Simulation summary

| crystal | space group | system | method | remark | result |
|---|---|---|---|---|---|
| Ba2ZrTiN4 | P4mm | - | DFT-LDA | doubtful | reciprocal of the direction-averaged inverse hole effective mass 0.438 m0 |
| Al2SeSCl2 | P-1 | - | rVV10 | - | average volume per atom 25.1 Å³/atom |
| Zn2Al | Cmmm | - | r2SCAN meta-GGA | - | cell length a 3.905 Å; b-axis length 11.79 Å; cell length c 3.916 Å; D_calc 5.812 g/cm3; mean nearest-neighbour (NN) spacing 2.756 Å |
| MgIn2GeN4 | I-42m | - | DFT (PBEsol) | - | reciprocal of the direction-averaged inverse hole effective mass 0.271 m0; Hill shear modulus 65.57 GPa; E_Hill 170.8 GPa; single-crystal elastic constant C11 203.4 GPa; single-crystal elastic constant C12 110.8 GPa |
| Mg2ScPd2 | C2/m | +0.8% uniaxial strain along [001] | HISS+SOC | doubtful: it relaxed to a cell whose proportions differ from the given one's by over 8% | calculated VBM–CBM gap 0.00 eV |
| SnGe2SiSe8 | P-4 | - | HISS | - | calculated VBM–CBM gap 3.10 eV |
| CdPb3Se3Te | R3m | - | MACE-MPA-0 (machine-learned potential) | - | E_form -0.44 eV/atom |
| Cu2InGaTe2Se2 | Fmm2 | - | HSE06 hybrid DFT | - | calculated VBM–CBM gap 0.57 eV |
| Hf2RuAu | Fm-3m | - | DFT (PBEsol) | - | average volume per atom 17.8 Å³/atom |
| LaCoP | I41md | - | PBEsol+SOC | - | mean density of states in a window of roughly ±0.2 eV centred on EF 1.033 states/eV per atom |
| rutile tungsten(IV) oxide | P42/mnm | -0.5% biaxial strain in the (100) plane | HSEsol+SOC | - | calculated VBM–CBM gap 0.00 eV |
| KNaZnTe2 | I-4m2 | - | HSE06 hybrid DFT | - | calculated VBM–CBM gap 1.80 eV |
| MoNi2Ga | P4/mmm | on the lattice of MoNi2Al | WC | doubtful | mean Fermi speed 3.413 10⁵ m/s |
| Pb4STe3 | C2/m | - | r2SCAN meta-GGA | - | average volume per atom 32.6 Å³/atom |
| ScCuSn | P63mc | - | r2SCAN meta-GGA | - | mean density of states in a window of roughly ±0.2 eV centred on EF 0.168 states/eV per atom |
| Ba2ZnO3 | Pnma | - | HSE06 hybrid DFT | - | softest optical mode frequency at q = 0 (negative if unstable) 48.38 cm-1 |